Simulation summary

Pb3ZrTi2O9 in Cm was studied in DFT-r2SCAN, where its electron effective mass m* equals 1.10 m₀.